Calculated properties

CsBeBr3 [#160] was studied in r2SCAN meta-GGA, where its change of the mean refractive index with pressure equals 95.77 10⁻³ per GPa, its largest stress-optic coefficient equals 36.9 per TPa and its largest acousto-optic figure of merit for longitudinal sound equals 219.59 10⁻¹⁵ s³/kg.

Sr4Ge4SeS7 [#4] was studied in r2SCAN+rVV10, where its change of the mean refractive index with pressure equals 44.45 10⁻³ per GPa, its largest stress-optic coefficient equals 44.65 per TPa, its largest acousto-optic figure of merit for longitudinal sound equals 172.54 10⁻¹⁵ s³/kg and its largest Brillouin figure n⁷p²/ρv equals 9128 10⁻⁹ m² s/kg.

Within r2SCAN+rVV10, RbN3 (rubidium azide) [#12] is found to have a change of the mean refractive index with pressure of 34.48 10⁻³ per GPa, a largest stress-optic coefficient of 79.8 per TPa, a largest acousto-optic figure of merit for longitudinal sound of 53.38 10⁻¹⁵ s³/kg and a largest Brillouin figure n⁷p²/ρv of 1961.3 10⁻⁹ m² s/kg.

CsNbOF4 [P4] was studied in r2SCAN+rVV10, where its change of the mean refractive index with pressure equals 28.21 10⁻³ per GPa, its largest stress-optic coefficient equals 17.2 per TPa, its largest acousto-optic figure of merit for longitudinal sound equals 34.67 10⁻¹⁵ s³/kg and its largest Brillouin figure n⁷p²/ρv equals 405.9 10⁻⁹ m² s/kg.